Si11C (Pmm2, no. 25), Si-site As (As(Si)) (site 5 of 7), 1 in 44 by DFT-PBEsol => substitution energy -0.04 eV
TaW3S4Se4 (Cm, no. 8), Se-site As (As(Se)) (site 4 of 4), 1 in 8 by HSE06+D3(BJ) (remark: doubtful: it includes the strain energy of another functional's geometry) => substitution energy 1.92 eV